orthorhombic Li17Zn15N16 [Cmm2], species: N2, start: crystal
functional: r2SCAN meta-GGA
relative mass loss Δm/m0 for the first N2 release step: 0.40 %